Calculated properties

Within r2SCAN ΔSCF on r2SCAN+rVV10 geometries, an N atom (in C8H17N2Ni; bonded to 2 C and Ni; accepting an H bond from O; one of 2 alike) of the adsorbed product of the step O-H* + Ni(iPr-amd)2 → O-Ni(iPr-amd)* + HiPr-amd (iPr-amd = N,N'-diisopropylacetamidinato) on α-cristobalite SiO2(101) with 4.9 single silanols per nm² (coverage 0.61 per nm²) (remark: its lab check passed, but had no case like this; the product may have lower forms) is found to have a core-level N 1s binding energy (from the vacuum level of the adsorbate-free surface, calibrated to one measured line) of 403.63 eV.
Within RPBE, diffusion of Ta along the (11-21)[1-100] symmetric tilt GB in hcp Ru (remark: the same calculation in r2SCAN missed its lab check) is found to have an activation energy including any defect formation (along [1-100]) of 3.04 eV, an activation energy including any defect formation (along [11-2-6]) of 3.04 eV, an activation energy in the easiest direction minus the bulk's of -1.70 eV and an activation energy in the easiest direction minus the bulk's, plus the segregation energy of -2.01 eV.
the reaction AlH(dmap)* → AlH* + dmap* on Al/Cu-terminated η2-CuAl(001) (axes b < c < a) (dmap: 1-dimethylamino-2-propoxide) was studied in rev-vdW-DF2 (remark: this method puts whole depositions too far uphill), where its reaction energy (each species adsorbed separately) equals 0.38 eV.
Within rev-vdW-DF2//r2SCAN+rVV10, SiMe4 adsorbed on fluorinated rutile SnO2(110), with 4.7 terminal F and 4.7 bridging F per nm² (coverage 0.78 per nm², intact) (remark: not checked against measurements; the gap nearly closes, so it's sensitive to the cell and method; depends on the slab's thickness; at best metastable, as a reacted form is lower in r2SCAN+rVV10) is found to have an adsorption energy (negative if bound) of -0.50 eV.
gaseous GaMe3(thf) (name: trimethyl(tetrahydrofuran)gallium) was studied in ωB97X-D3(BJ), where its zero-point energy equals 6.190 eV.
Within PBEsol ΔSCF on r2SCAN+rVV10 geometries, a C atom (bonded to 2 H and 2 C; one of 2 alike) of intact adsorbed BuSH on bare monoclinic HfO2(-111) (coverage 0.76 per nm²) (remark: not checked against measurements) is found to have a core-level C 1s binding-energy shift (relative to C bonded to 2 H and 2 C in gaseous BuSH, the lower in binding energy of 2 such) of -0.78 eV.
Within harmonic transition-state theory on optB88-vdW//rev-vdW-DF2, TiF<sub>4</sub>(ads) → TiF<sub>3</sub>(ads) + F(ads) on Al-terminated Al<sub>3</sub>Ti(110) at an F precoverage of 15.0 nm⁻² (slab area 1.4 × 10⁻¹⁴ cm² per cell) (remark: the same calculation in rev-vdW-DF2 missed its lab check on clean surfaces' barriers; the layer has a lower arrangement that the search missed; the surface itself rearranges; the layer rearranges into a higher form than its reference, and a lower one may exist; may include a further rebuilding of the surface; a lower path, on which other bonds change too, may exist; only an estimate, as no saddle converged; may be too fast, as any rise to the separated fragments isn't counted) is found to have a log10 of the reaction probability per collision from the gas (300 °C, if the layer doesn't block it) of -20.5.
Within r2SCAN, a single O vacancy near where HfO<sub>2</sub> meets the Ga-terminated (001) face of GaAs (0.4 Å into the amorphous HfO2 from interface 2, the lower cation-terminated (001) face of GaAs against HfO2, at a site bonded to 2 Ga + 1 Hf) (remark: one site in one model; shallow levels aren't counted) is found to have a stable charge across the gap of GaAs of 0.00 e.
An ordered monolayer of the amine C6H7N (R-NH2 → RNH2*, R = phenyl) on clean Ta-terminated θ-TaN(0001) (packing density 3.36 molecules/nm², 1 per supercell) was studied in rev-vdW-DF2 (remark: this kind of calculation missed its lab check; a ring has leant over, and binds through its carbons), where its monolayer thickness (from the uncoated surface's top atom to the molecules', not counting H) equals 3.8 Å.
Within DD-RSH-CAM, Cd at the Ge position in alpha-germanium(II) selenide in Pnma, No. 62 (remark: a charge may not be stable) is found to have a transition level above valence band (0/-1) of 1.14 eV, a transition level below conduction band (0/-1) of 0.17 eV, a transition level above valence band (-1/-2) of 1.23 eV and a transition level below conduction band (-1/-2) of 0.07 eV.
The band of the Si-O stretch of O bonded to Mo and Si (mixed with the symmetric Mo-O stretch of O bonded to Mo and Si; the higher in wavenumber of 2 such; one mode per cell) at the reacting site after the step O-H* + O-MoO2Cl* → (O)2MoO2* + HCl (earlier: MoO2Cl2 binds at O-H and loses Cl as HCl) on fully passivated Si(100)-2×1 with one OH on each dimer atom along one side of the row and one H on each along the other (computational cell 1.2 nm² in area) was studied in PBEsol (remark: the product may have lower forms), where its harmonic wavenumber equals 816 cm-1.
the Si vacancy on the Si-terminated (112) surface of C11b MoSi<sub>2</sub> (surface atoms repositioned to the most stable arrangement identified in the cell of the ideal termination) was studied in RPBE + transition-state theory with r2SCAN vibrations (remark: the same calculation in r2SCAN missed its lab check on pure metals' adatoms; may depend on the cell's size; this form of the face wouldn't be stable in equilibrium), where its log10 of the defect's own diffusion coefficient in cm²/s at 300 °C (along [11-1]) equals -9.6.
Vacancy-assisted Sb migration in tetragonal dititanium nitride in P4<sub>2</sub>/mnm, No. 136 (substitutional on the Ti site, paired with V_Ti) was studied in optB86b-vdW on r2SCAN geometries (remark: not checked against measurements; activation energies built on it missed their lab check), where its migration barrier (in all three dimensions) equals 2.64 eV and its top of the highest hop in which the guest moves (above the lowest guest-vacancy pair) equals 2.14 eV.
Within TASK, an O vacancy near the interface of amorphous La2O3 on amorphous HfO2 (5.4 Å into the amorphous HfO2 from interface 1, at a site bonded to 3 Hf) (remark: one site in one model; a metastable level in HSE06; the carrier is trapped on other atoms nearby; the same calculation in HSE06 missed its lab check) is found to have a transition level above valence band of amorphous La2O3 (-1/-2) of 3.74 eV.
Within HSE06, the complex formed by N at the O position and La at the Zr position in monoclinic zirconium(IV) oxide in P2<sub>1</sub>/c, No. 14 (charge +3, spin 1/2, on the O site with 3 Zr at a mean 2.09 Å, about C1 symmetry, nucleus: O with 1 N at 1.34 Å, 2 Zr at 2.19 to 2.44 Å and 1 La at 2.40 Å, 1.34 Å from the atom with the most spin) is found to have a net p spin on the atom (in its PAW sphere) of 0.113 electrons.
Within r2SCAN+rVV10, a surface Cu atom (bonded to 8 Cu, and to O of the adsorbate; 0.1 Å above the adsorbate-free surface's top heavy atom; one of 2 alike) beside intact adsorbed iPrOH on uncovered (100) face of copper (surface concentration Γ = 0.99 nm⁻²) is found to have a shortest bond length Cu-Cu of 2.48 Å, a longest bond length Cu-Cu of 2.62 Å and a bond length Cu-O (to the adsorbate) of 2.24 Å.
A Ga atom (neighbours O at 1.89, 1.93, 1.96 and 2.01 Å; H at 1.66 Å; nearest metal Ga at 2.68 Å; 1.66 Å from the defect) at interstitial H (charge -1; as H on metal; nearest metals Ga at 1.7 Å, Ga at 1.9 Å, Ga at 2.8 Å, Ga at 3.2 Å and Ga at 3.3 Å) in glassy Ga<sub>2</sub>O<sub>3</sub> was studied in r2SCAN (remark: not checked against measurements; a learned potential made the glass; usually not the lowest form at this charge; without the cell's charged background, about 0.2 eV higher per unit of positive charge; with the core hole its sign may differ), where its initial-state Ga 1s binding-energy shift (relative to its element's mean in the defect-free film) equals -0.33 eV and its initial-state Ga 1s binding-energy shift (relative to the same atom without the defect) equals -0.49 eV.
An In atom (neighbours O at 2.08, 2.09, 2.11, 2.16 and 2.29 Å; nearest metal Ga at 3.00 Å; 2.31 Å from the defect) at an O vacancy (charge +2; the missing O was bonded to 2 In and 2 Ga; nearest metals Ga at 2.1 Å, In at 2.3 Å, Ga at 2.4 Å, In at 2.7 Å and Ga at 3.3 Å) in amorphous In-Ga-Zn oxide (In:Ga:Zn = 2:3:1) was studied in r2SCAN ΔSCF (remark: not checked against measurements; a learned potential made the glass; without the cell's charged background, about 0.2 eV higher per unit of positive charge), where its core-level In 3d binding-energy shift (relative to its element's mean in the defect-free film) equals 0.46 eV.
An O atom (in C7H12NOZr; bonded to H and Zr; accepting an H bond from O) of the adsorbed product of the step O-Zr(C5H5)(NMe2)2* + H2O → O-Zr(C5H5)(NMe2)(OH)* + HNMe2 (earlier: ZrCp(NMe2)3 binds at O-H and loses NMe2 as HNMe2) on amorphous Ta2O5 with 4.7 OH per nm² (coverage 0.79 per nm²) was studied in r2SCAN ΔSCF on r2SCAN+rVV10 geometries (remark: not checked against measurements; one small patch, and a learned potential made the glass; the surface is metastable, as it has a lower form; the product may have lower forms), where its core-level O 1s binding-energy shift (relative to O bonded to 2 H in gaseous H2O) equals -3.40 eV, its initial-state part of the O 1s shift (relative to O bonded to 2 H in gaseous H2O) equals -0.31 eV and its final-state (screening) part of the O 1s shift (relative to O bonded to 2 H in gaseous H2O) equals -3.09 eV.
A Hf atom (bonded to 5 O at 1.99 to 2.08 Å and 1 Cl at 2.73 Å; bonded to the added Cl; 2.5 Å into the amorphous HfO2 from the interface) at a Si dangling bond (backed by three Si) with added Cl (charge 0; at the interface) in a stack of Si(001) with an overlayer of HfO<sub>2</sub> was studied in r2SCAN ΔSCF on HSE06 geometries (remark: atoms' shifts narrowly missed their lab check; one small model of the interface; the frozen core made Hf's shifts 21% too large in test molecules), where its core-level Hf 4f binding-energy shift (relative to the mean line inside the amorphous HfO2 without the defect) equals -0.05 eV.
Within a collision-limit estimate on PBE0-D3(BJ), the gas-phase reaction Pt(C5Me5)2 → Pt(C5Me5) + C5Me5 (remark: not checked against measurements) is found to have a log10 of an upper bound on the high-pressure rate constant in s⁻¹ (200 °C) of -14.2, a log10 of an upper bound on the high-pressure rate constant in s⁻¹ (300 °C) of -8.1 and a log10 of an upper bound on the high-pressure rate constant in s⁻¹ (400 °C) of -3.8.
A Cl atom (bonded to 3 Ni of the surface) of reacted MoO2Cl2 (split into ClMoO2 (on Ni) and Cl (on Ni)) on uncovered (111) face of nickel (surface concentration Γ = 1.20 nm⁻²) was studied in PBEsol ΔSCF on r2SCAN+rVV10 geometries (remark: its lab check passed, but had no case like this; other products may be lower), where its core-level Cl 2p3/2 binding energy (from the Fermi level, calibrated to one measured line) equals 198.61 eV.
a regular As-As bond with added O near the interface of Al<sub>2</sub>O<sub>3</sub> on As-terminated In<sub>0.5</sub>Ga<sub>0.5</sub>As(001) (1.2 Å inside the In<sub>0.5</sub>Ga<sub>0.5</sub>As from interface 1, where its top As-terminated (001) surface meets Al<sub>2</sub>O<sub>3</sub>) was studied in r2SCAN (remark: one site in one model; not checked against measurements), where its binding energy (positive if bound) relative to a free O atom (charge +1 before and after) equals 5.39 eV.
Within RPBE at r2SCAN's lattice, the complex formed by Zr at the Al position and C at the O position in alpha-aluminum(III) oxide (C1 geometry, q = +1) is found to have a bond length C-O (at the defect, 80-site cell, one k-point) of 1.698 Å.
One impact of a neutral 25 eV Xe atom on Si0.5Ge0.5(100)-(2×1), with one Cl on each dimer atom (incident along the normal, on a line that passes 0.53 Å from Cl 2.0 Å above the top and 1.22 Å from Ge at the top, slab at 0 K) was studied in r2SCAN molecular dynamics (remark: not checked against measurements; a longer run might end differently; the slab is thin for this impact; one trajectory, not a mean), where its number of the slab's bonds left broken (between the atoms that remain, after relaxing) equals 4 and its number of new bonds in the slab (between the atoms that remain, after relaxing) equals 8.
Within r2SCAN on HSE06 geometries, Cr at the Ti position in rutile titanium(IV) oxide in P4<sub>2</sub>/mnm, No. 136 (charge +1, spin 1/2, about C1 symmetry, nucleus: O with 1 Cr at 1.90 Å and 2 Ti at 1.92 to 2.07 Å, 1.9 Å from the atom with the most spin) (remark: in a test radical the isotropic part was over 25% off the all-electron value) is found to have an isotropic ¹⁷O hyperfine coupling a of 1.12 MHz and an axial ¹⁷O hyperfine coupling b (A∥ = a + 2b) of -5.55 MHz.
initially bare GaAs(110), after adsorbing 2.2 HCl per nm² (1.35 nm² cell) was studied in r2SCAN+rVV10 (remark: from a provisional projection), where its mean ICOHP of the intact back bonds to As before the modification (surface Ga bonded to 1 Cl of the added atoms) equals -5.45 eV and its mean ICOHP of the intact back bonds to As after the modification (surface Ga bonded to 1 Cl of the added atoms) equals -4.88 eV.
Within rev-vdW-DF2, migration of the N atom deeper into Ir at its (100) surface (1.7 N/nm², most stable site at depth ≤ 2.15 Å → most stable site at 2.15–4.3 Å depth) (remark: not checked against measurements; the real surface reconstructs, unlike this one; the saddle leads to a state with a displaced host atom; not the effective barrier, as the route passes a lower minimum that would trap the atom) is found to have an energy of the saddle point relative to the starting site (without zero-point energy) of 2.54 eV.
A free-standing 1.15 nm diameter [100] nanowire of PtAl2 in Fm-3m (36 atoms per repeat, as Al24Pt12) was studied in r2SCAN (remark: partly reconstructed from the ideal cut), where its density of states at the Fermi level equals 0.261 states/(eV atom).
the reaction Rh(acac)3* → Rh(CH3C(O)CHC(CH2)O)(acac)2* + H* on Rh(211) precovered with 0.6 CH3 per nm² (1.78 nm² cell, acac: acetylacetonate) was studied in RPBE//rev-vdW-DF2 (remark: any barrier to entering the layer is left out), where its energy of the transition state relative to the gas-phase reactant equals 1.38 eV.
Nb adatom on free-standing 1L 1H-WSe<sub>2</sub> with one top-face Se atom exchanged for O was studied in r2SCAN+rVV10 (remark: not checked against measurements; the highest hop lies on one face, not in the crossing; assumes that the spin changes freely; at its deepest site the atom has taken the place of one W, which it pushed off; a lower state that displaces an atom of the sheet isn't counted), where its barrier to pass through the sheet from its deepest site equals 1.86 eV.
An N atom (in C2H6N; bonded to 2 C, and to Ti of the surface) of the adsorbed product of the step Zr(NMe2)4 → Zr(NMe2)3* + NMe2* on clean TiN(100) surface (surface concentration Γ = 0.86 nm⁻²) was studied in r2SCAN+rVV10 (remark: the program warned about the relaxation's electronic state; the product may have lower forms), where its bond length N-C equals 1.44 Å, its bond length N-Ti (to the surface) equals 1.99 Å and its height above the adsorbate-free surface's top heavy atom equals 2.1 Å.